First-principles data

Crystal	System	Method	Remark	Result
vitreous SnO2	reaction Sn-O + CH3OH → Sn-OCH3 + H-O of one molecule with one Sn-O bond, at one 1.92 Å bond picked for a low transition state, with the attacked Sn bonded to 6 O, and the leaving O to 2 Sn at an angle of 140° to the bond	r2SCAN+rVV10	a learned potential made the glass; other bonds change too; the attacked bond doesn't fully break	zero-point correction to the reaction energy (from the free gas and the empty glass) 0.15 eV
hydroxylated monoclinic HfO2(-111), with 2.3 terminal OH and 2.3 bridging OH per nm²	reaction O-Hf(NEtMe)3* + O → O-HfO(NEtMe)2* + NEtMe (ligand's substitution by a radical; following O-H* + Hf(NEtMe)4 → O-Hf(NEtMe)3* + HNEtMe; the grafted Hf is bonded to two O of the surface), 1.31 nm² cell	r2SCAN+rVV10	-	zero-point correction to the reaction energy (from the separated reactants to the separated products) -0.05 eV
vitreous TeO2	reaction Te-O + NH3 → Te-NH2 + H-O of one molecule with one Te-O bond, at one 2.03 Å bond picked as typical, with the attacked Te bonded to 4 O, and the leaving O to 2 Te at an angle of 123° to the bond	r2SCAN+rVV10	a learned potential made the glass; other bonds change too; the attacked bond doesn't fully break; the search may have missed a lower form	zero-point correction to the reaction energy (from the free gas and the empty glass) 0.10 eV
Si0.5Ge0.5(100)-2×1 with one Cl saturating the dangling bond of each dimer atom	etch step (*Si)GeCl3 + *Si-Cl → *Si-*Si + GeCl4(g), where the two that stay were already bonded before the step (GeCl4 leaving, with a neighbour's Cl; once the site has reacted with 2 HCl), at the Ge that starts bonded to Cl at 2.15, Cl at 2.16, Cl at 2.16 and Si at 2.45 Å, whose 2.45 Å bond breaks, 1.22 nm² cell	r2SCAN+rVV10	includes the strain of a crowded layer; may include the relief of strain in an etched pit; one random arrangement of the alloy	zero-point correction to the reaction energy (to the separated products) -0.05 eV